First-principles data

r2SCAN on r2SCAN+rVV10 geometries gives a free-standing (001) film of 6 cation layers cut from tetragonal (P42/nmc) HfO2 (indexed on a 3.6 × 3.6 × 5.2 Å cell, with 1 × (3 O replaced by 2 N) on each face per 25 Å² cell) (remark: not checked against measurements; the film left that phase as it relaxed, and what it became depends on the search) a surface excess energy per unit area, averaged over the top and bottom surfaces and referenced to the crystal and free NH3 and H2O at 0 K of 4.754 J/m2, a total energy referenced to the monoclinic (P21/c) bulk crystal and isolated NH3 and H2O at T = 0 K of 1404.8 meV per cation, a ΔE_rxn for the bare film reacting with NH3 to release H2O, per 3 O exchanged for 2 N (negative = exothermic) of 5.186 eV and an absolute electrostatic potential energy difference between the vacuum regions on either side of the slab of 0.00 eV.

one-shot HSE06 on r2SCAN+rVV10 orbitals and geometries predicts that a slab model of the orthorhombic Pbcn ZrO2 (011) surface (free-standing, 12 cation layers) (indexed with a = 5.0 Å, b = 5.6 Å, c = 5.2 Å, no adsorbates) (remark: not checked against measurements; the Pbcn crystal isn't quite a minimum; the film left that phase as it relaxed, and what it became depends on the search) has a slab energy in excess of the bulk crystal divided by the total area of both surfaces of 1.542 J/m2 and an excess energy over the monoclinic bulk crystal (space group P21/c) of 416.8 meV per cation.

r2SCAN+rVV10 predicts that a polar o-phase (Pca21) Hf0.5Zr0.5O2 (101) film with 8 layers of metal ions and vacuum on both sides (polar axis c, Hf and Zr in alternate planes, at -3% biaxial strain, bare, faces named by its polarization as cut) (remark: not checked against measurements; the film left that phase as it relaxed, and what it became depends on the search) has a slab excess energy over the equally strained bulk, divided by the combined area of both faces of 2.098 J/m2, a relative energy (unstrained monoclinic P21/c bulk taken as zero) of 684.8 meV per cation and a vacuum level offset ΔE_vac (positive polar face minus negative polar face) of -0.18 eV.